Computed values

* Li3CmAs2 (space group P-3m1): DFT-r2SCAN onset of interband transitions 0.98 eV, solar absorptance αs (opaque) 63 %, luminous transmittance of a 10 nm thick film 35 %, width of the energy range where the principal components of Re ε differ in sign 0.00 eV, average interband dielectric loss factor ε″ over the 800–2500 nm band 2.2
* W3MgK4O12 (space group P-1): DFT-r2SCAN electric field gradient Vzz at Mg 1.61 ×10²¹ V/m², Mg-site field-gradient asymmetry parameter 0.93, magnitude of the Mg quadrupole coupling constant 7.75 MHz, frequency of the uppermost Mg NQR line 2.08 MHz
* Sn2Ti4BN (space group P-3m1), tin-119 Mössbauer spectra: DFT-r2SCAN tin isomer shift referenced to SnO2 or CaSnO3 2.07 mm/s, Sn quadrupole splitting 2.47 mm/s, electric field gradient Vzz at Sn -29.8 ×10²¹ V/m², Sn-site field-gradient asymmetry parameter 0.00
* Cu2ZnSnTe2Se2 (space group C2): r2SCAN+rVV10 n(Cu 3d) per atom summed over filled states 9.8, occupied Cu 3d band centre relative to the VBM -2.24 eV, n(Zn 3d) per atom summed over filled states 10, occupied Zn 3d band centre relative to the VBM -7.52 eV, n(Sn 5s) per atom summed over filled states 1.4, occupied Sn 5s band centre relative to the VBM -8.43 eV
* InCo4S8 (space group F-43m): DFT-r2SCAN total magnetic moment per atom 0.07 μB/atom
* MnCu3Li4O8 (space group R-3m): r2SCAN+U formation energy -1.50 eV/atom
* Zr2NpSr3N6 (space group C2/m): DFT-HSE06 calculated bandgap 0.92 eV
* Cr2ZnO7 (space group P21): DFT-r2SCAN bulk modulus B 15 GPa
* Zn3CoSc4 (space group P4/mmm): DFT-r2SCAN bulk modulus B 86 GPa
* CoTbSi2 (space group Cmcm): DFT-r2SCAN 450 nm reflectance 40 %, 550 nm reflectance 40 %, 633 nm reflectance 43 %, 650 nm reflectance 45 %
* NiTaSi (space group P21/m): DFT-r2SCAN Ta 5d partial density of states at the Fermi level per eV per Ta atom 0.87, Ni 3d partial density of states at the Fermi level per eV per Ni atom 0.58, Si 3p partial density of states at the Fermi level per eV per Si atom 0.14
* Sr2Bi2O5 (space group P21/c): DFT-r2SCAN elastic stiffness C44 38.7 GPa, elastic stiffness C55 26.4 GPa, elastic stiffness C66 30.8 GPa, elastic stiffness C15 -20.9 GPa, elastic stiffness C25 -15.0 GPa, elastic stiffness C35 -4.1 GPa